Calculated properties

Formula; Space group; Case; Theory; Remark; Isotropic hyperfine constant a(²⁹Si) [MHz]; ²⁹Si anisotropic HFCC A_aniso (A∥ = A_iso + 2A_aniso) [MHz]
diamond cubic Si; Fd-3m; Ga on Si's site next to S on Si's site, charge 0, spin 1/2, about C3v symmetry, nucleus: Si with 4 Si at 2.36 Å, 5.88 Å from the atom with the most spin, mean of 3 alike; PBEsol on HSE06 geometries; "probably depends on the cell's size; the isotropic part lacks core polarization"; -18.2; -0.26
4H-SiC; -; pair made of a C interstitial and vanadium at the Si position, 4H polytype, charge +1, spin 1, on the quasi-cubic site of Si, about C3v symmetry, nucleus: Si with 4 C at 1.85 to 1.96 Å and 1 V at 2.58 Å, 2.58 Å from the atom with the most spin, mean of 3 alike; r²SCAN on HSE06 geometries; "the ground state is unsure; the isotropic part lacks core polarization"; -9.94; -1.59